First-principles data

Compound  Method  Energy difference for the hop (final minus initial) [eV]  Activation barrier E_a for the diffusion jump [eV]
O hopping along Si⁰-Si²⁺-O at a rough Si(001)/SiO2 interface (entry 20: Si-Si 2.34 Å, Si-O-Si 140°)  r2SCAN (VASP, on a learned potential's structure)  5.77  5.91